First-principles data

* silicon (100)-(2×1) surface with one NH2 group and one hydrogen atom per dimer and the groups lined up on one side of the row, band of the rock of CH3 bonded to Si (the 2nd highest in wavenumber of 3 such; 2 modes per cell) at the reacting site after the step N-H* + SiMe3(NMe2) → N-SiMe3* + HNMe2, 1.2 nm² per periodic cell: r2SCAN+rVV10 (remark: the product may have lower forms) harmonic wavenumber of the lowest mode in the band 755 cm^-1, max. harmonic freq. in the band 760 cm^-1
* a-SiO2 (4.1 OH/nm²), band of the antisymmetric deformation of CH3 bonded to Si (6 modes per cell) at the reacting site after the step O-H* + SiMe3(OEt) → O-SiMe3* + EtOH, 1.5 nm² per periodic cell: r2SCAN+rVV10 (remark: such values missed their lab check in r2SCAN+rVV10; one small patch, and a learned potential made the glass; the product may have lower forms) harmonic wavenumber of the lowest mode in the band 1428 cm^-1, max. harmonic freq. in the band 1453 cm^-1